Calculated properties

With DFT-LDA, we obtain for the orthorhombic NiPtSi2(010) surface (Pmn2_1) (16.2 Å film) (remark: doubtful: it includes the strain energy of another functional's geometry) a specific surface energy of 2.32 J/m².
With CHGNet 0.3.0 (machine-learned potential), we obtain for the (100) surface of NdRh2Si2 (I4/mmm) (4.0 Å film) a specific surface energy of 1.03 J/m².
With r2SCAN+rVV10, we obtain for the orthorhombic Bi2Ca(001) surface (Cmcm) (4.5 Å film) (remark: doubtful: it includes the strain energy of another functional's geometry) a specific surface energy of 0.60 J/m².
With PET-MAD-S 1.6+D3(BJ) (machine-learned potential), we obtain for the trigonal ordered CdS0.5Se0.5(11-20) surface (P3m1) (4.3 Å film) a specific surface energy of 0.43 J/m².
With DFT (PBEsol), we obtain for the trigonal AuCuSn2(10-10) surface (P-3m1) (3.7 Å film) a specific surface energy of 0.71 J/m².
With r2SCAN meta-GGA, we obtain for the orthorhombic GaN3Sc2(100) surface (Cmc2_1) (10.7 Å film) a specific surface energy of 1.66 J/m².
With DFT (PBEsol), we obtain for the (10-10) surface of NiFe (R-3m) (3.6 Å film) a specific surface energy of 2.63 J/m².
With DFT-LDA, we obtain for the hexagonal Hf3S3Sb2(10-11) surface (P-62m) (10.0 Å film) (remark: doubtful: it includes the strain energy of another functional's geometry) a specific surface energy of 0.71 J/m².
Calculations on the rhombohedral Bi4SeTe2(11-20) surface (R-3m) (6.6 Å film) with SevenNet-0 (machine-learned potential) yield a specific surface energy of 0.23 J/m².
With PET-MAD-S 1.6 (machine-learned potential), we obtain for the rhombohedral PtRh(11-20) surface (R-3m) (6.9 Å film) a specific surface energy of 2.32 J/m².
With DFT (PBE), we obtain for the (11-20) surface of AlB2-type VB2 (P6/mmm) (9.0 Å film) a specific surface energy of 3.14 J/m².
With DFT (PBEsol), we obtain for the rhombohedral AlCu(10-10) surface (R-3m) (5.6 Å film) a specific surface energy of 1.24 J/m².
With PBE+D3(BJ), we obtain for the rhombohedral ordered Cd0.5Zn0.5S(11-20) surface (R3m) (4.0 Å film) a specific surface energy of 0.53 J/m².
Calculations on the rhombohedral ordered NaCl0.5Br0.5(11-20) surface (R-3m) (15.9 Å film) with PBE+D4 (remark: doubtful: it includes the strain energy of another functional's geometry) yield a specific surface energy of 0.42 J/m².
Calculations on the scheelite-type zirconium germanate(001) surface (10.5 Å film) with WC (remark: doubtful: it includes the strain energy of another functional's geometry) yield a specific surface energy of 1.22 J/m².
Calculations on the zincblende cadmium telluride(110) surface (4.7 Å film) with RPBE (remark: doubtful: it includes the strain energy of another functional's geometry) yield a specific surface energy of 0.08 J/m².
Calculations on the B20 manganese monosilicide(001) surface (9.1 Å film) with DFT (PBEsol) (remark: doubtful: it includes the strain energy of another functional's geometry) yield a specific surface energy of 2.43 J/m².
Calculations on the (11-20) surface of PbSb2O6-type CaSb2O6 (P-31m) (7.9 Å film) with PBE+D4 (remark: doubtful: it includes the strain energy of another functional's geometry) yield a specific surface energy of 1.48 J/m².
Calculations on the orthorhombic GeSiTi(110) surface (F222) (4.3 Å film) with RPBE (remark: doubtful: it includes the strain energy of another functional's geometry) yield a specific surface energy of 1.48 J/m².
With DFT (PBEsol), we obtain for the trigonal LiNiOS(11-20) surface (P3m1) (7.5 Å film) a specific surface energy of 1.14 J/m².
With PET-OMat-S (machine-learned potential), we obtain for the monoclinic AuITe(001) surface (P2_1/c) (7.1 Å film) a specific surface energy of 0.04 J/m².
With DFT (PBE), we obtain for the orthorhombic NbScSi2(010) surface (Pmc2_1) (15.6 Å film) a specific surface energy of 1.90 J/m².
Calculations on the orthorhombic manganese arsenide(100) surface (Pnma) (10.8 Å film) with DFT (PBEsol) yield a specific surface energy of 2.10 J/m².
With WC, we obtain for the fcc palladium(001) surface (3.9 Å film) (remark: doubtful: it includes the strain energy of another functional's geometry) a specific surface energy of 1.92 J/m². Experimentally, Pd (fcc, Fm-3m) has a mean surface energy of 2.1 J/m².
With CHGNet 0.3.0 (machine-learned potential), we obtain for the vacancy-ordered double perovskite cesium platinum iodide(111) surface (6.5 Å film) a specific surface energy of 0.02 J/m².
With MACE-MPA-0 (machine-learned potential), we obtain for the B1 lanthanum arsenide(001) surface (15.3 Å film) a specific surface energy of 0.57 J/m².
With PET-OMAD-S (machine-learned potential), we obtain for the (010) surface of TaWMo (Amm2) (4.5 Å film) a specific surface energy of 3.02 J/m².
Calculations on the orthorhombic ordered Hg0.5Zn0.5F2(100) surface (Cmmm) (7.0 Å film) with DFT-LDA yield a specific surface energy of 0.43 J/m².
Calculations on the (100) surface of Mg3RuC4 (Immm) (3.4 Å film) with r2SCAN+D3(BJ) yield a specific surface energy of 1.45 J/m².
Calculations on the (110) surface of TiZrC2 (P4/mmm) (20.5 Å film) with PW91 (remark: doubtful: it includes the strain energy of another functional's geometry) yield a specific surface energy of 1.52 J/m².
With DFT (PBEsol), we obtain for the monoclinic ordered Sc0.8In0.2N(100) surface (C2/m) (9.2 Å film) a specific surface energy of 3.32 J/m².
Calculations on the rocksalt scandium nitride(001) surface (4.5 Å film) with LDA (VWN) (remark: doubtful: it includes the strain energy of another functional's geometry) yield a specific surface energy of 1.51 J/m².